Computed values

Crystal, Space group, System, Method, Remark, Result
orthorhombic AsCuSe, Pnma, "(100)-oriented surface, 17.4 Å film", r²SCAN+SOC, doubtful: it includes the strain energy of another functional's geometry, surface energy 0.4 J/m2
rhombohedral C3PZr4, R-3m, "(11-20)-oriented surface, 6.7 Å film", r²SCAN+SOC, doubtful: it includes the strain energy of another functional's geometry, surface energy 2.7 J/m2
monoclinic MoS3TeW, Pm, -, r²SCAN+rVV10, -, conduction-band effective mass 0.63 m0
orthorhombic lanthanum aluminum oxide (LaAlO3), Imma, -, r2SCAN meta-GGA, -, conduction-band effective mass 0.62 m0